We ran BEEF-vdW on rescaled rev-vdW-DF2 geometries on N migration (outward) at Al3Ta(110) (Al termination) (nitrogen at 1.4 atoms per nm², moving from its lowest energy minimum at depths of 2.15 to 4.3 Å to its lowest at depths up to 2.15 Å) (remark: not checked against measurements) and found that its overall ΔE‡ (no ZPE correction) is 1.02 eV.
We ran r²SCAN ΔSCF on r²SCAN+rVV10 geometries on an S atom (bonded to C, and to Si and Ni of the surface) of intact adsorbed COS on bare NiSi(010), in the setting Pnma, whose b is the shortest axis (coverage 0.89 per nm²) (remark: its lab check passed, but had no case like this; the thin slab distorts; the surface is metastable, as it has a lower form) and found that its S 2p3/2 BE (vs. EF, one-point calibration to experiment) is 162.34 eV.
We ran DFT (PBEsol) on the polar Pca2₁ phase of ZrO2 with 6.25 cat.% Sr and compensating vacancies on 3.12% of O sites, the Sr filling adjacent cation planes perpendicular to b in turn (unstressed Zr30Sr2O62 supercell, single-domain, long axis labelled 1, positive 3 along the polarization relative to the fluorite parent phase) (remark: not checked against measurements) and found that its piezoelectric strain constant d33 is -1.5 pm/V, its piezoelectric strain constant d31 is -2.7 pm/V, its piezoelectric strain constant d32 is -3.2 pm/V, its piezoelectric strain constant d15 is -6.3 pm/V, its piezoelectric strain constant d24 is 7.8 pm/V and its thin-film piezoelectric coefficient d33,f along c, substrate-clamped is -3.35 pm/V.
When the reaction [C4H9O3P]H* + MoOCl4 → [C4H9O3P]MoOCl3* + HCl at a full inhibitor layer of butylphosphonic acid (bound by BuPO3H2 + OH* → PC4H10O3* + H2O; 5.4 per nm²) on amorphous Al2O3 film surface with an areal OH density of 7.2/nm² (in-plane cell area 1.11 nm², pressure of the gas 10 Pa) is calculated with transition-state theory on optB88-vdW//r²SCAN+rVV10 (remark: not checked against measurements; a chelated product may be lower; from a constrained structure, not a true saddle; one patch of a glass that a learned potential made; other bonds change too; the reference layer relaxed to a lower form; the slab has a lower form; the true top may be higher; with estimated vibrations), the log10 of the site-normalized net reaction rate in s⁻¹ at 250 °C, with competing channels neglected is -6.9, the log10 of the site-normalized net reaction rate in s⁻¹ at 400 °C, with competing channels neglected is -5.5 and the log10 of the site-normalized net reaction rate in s⁻¹ at 550 °C, with competing channels neglected is -4.5.
When the reaction Ti(CH3CH(CH3)O)2* + H* → Ti(CH3CH(CH3)O)* + CH3CH(CH3)OH* on Si-terminated C49-TiSi2(021) (axes a < c < b) is calculated with harmonic transition-state theory on r²SCAN+rVV10//rev-vdW-DF2 (remark: the same calculation in rev-vdW-DF2 missed its lab check on barriers; the surface itself rearranges; only an estimate, as no saddle converged), the log₁₀(k1/s⁻¹), forward step, per site with θ = 1 for each adsorbed reactant, T = 200 °C is -5.2, the log₁₀(k1/s⁻¹), forward step, per site with θ = 1 for each adsorbed reactant, T = 300 °C is -1.7 and the log₁₀(k1/s⁻¹), forward step, per site with θ = 1 for each adsorbed reactant, T = 400 °C is 0.7.
We ran r²SCAN on HSE06 geometries on Ti on Ga's site next to a vacancy of Ga in β-Ga2O3 [C2/m] (charge 0, spin 1, on the Ga site with 4 O at a mean 1.84 Å and the Ga site with 4 O at a mean 1.84 Å, about C2h symmetry, nucleus: Ti with 6 O at 1.96 to 1.97 Å, part of the defect, 3.71 Å from the atom with the most spin) and found that its net unpaired spin inside the atomic Voronoi polyhedron is -0.001 electrons.
When the Cl-decorated interface (7 Cl/nm²) between two C40 VSi2(0001) crystals (stack given from the bottom upwards, close-packed rows aligned) is calculated with r²SCAN + Landauer transport (remark: this method missed its lab check on sharp joins of pure metals; an idealized interface; its magnetic state is unsure), the resistance-area product is 48.2 fΩ m², the R̄ is 95.0 % and the Landauer conductance per unit area is 0.01972 ×10¹⁵ S/m².
We ran rev-vdW-DF2 on the reaction BH2F* → BHF* + H* on Mo(111) (remark: this method missed its lab check) and found that its forward barrier Ea,fwd, referenced to the adsorbed reactant is 0.24 eV and its ETS relative to the gas-phase reactant is -1.72 eV.